Sc4C3 in I-43d, Co-on-Sc substitution (CoSc)
functional: r2SCAN with HSE06 band edges
remark: further charges may be stable
(-/0) CTL above the VBM: 0.09 eV
(-/0) CTL below the CBM: 0.92 eV
(2-/-) CTL above the VBM: 0.37 eV
(2-/-) CTL below the CBM: 0.64 eV